DFT results

[MS2] MgSrSe2 (space group R3m): mean electron mass = 0.86 m_e
[r2SCAN meta-GGA] Ta8Co3C (space group P422): calculated band gap = 0.00 eV
[r²SCAN50] Al4P2AsSb (space group R3m), +3% isotropic strain within the (0001) plane: calculated band gap = 3.27 eV
[TM] Ir7Co (space group Fm-3m): energy of formation = 0.02 eV/atom
[HSE06 hybrid DFT] L21 FeCo2Si, uniaxially strained by -2.4% along [001] (remark: without LO-TO splitting): top optical phonon = 336 cm-1
[HSE06 hybrid DFT] GaZn2MgSr (space group Imm2) (remark: doubtful: it includes the strain energy of another functional's geometry): energy of formation = -0.25 eV/atom
[HSE06 hybrid DFT] HfNbAg (space group P4/nmm): lowest optical phonon at the zone centre (negative if imaginary) = 65.70 cm⁻¹
[r2SCAN meta-GGA] BaHBrCl (space group Pm), at 2 GPa (remark: without LO-TO splitting): top optical phonon = 4388 cm-1
[TM] GaNiPtSc (space group P-6m2): volume = 15.6 Å³/atom
[r2SCAN meta-GGA] BaAlAu2Ga (space group I-4m2): energy of formation = -0.63 eV/atom
[HSE06 hybrid DFT] KNbS3 (space group Amm2): calculated band gap = 0.48 eV
[r2SCAN meta-GGA] D022 Al3Ta: density of states within about 0.4 eV of the Fermi level = 0.161 states/eV per atom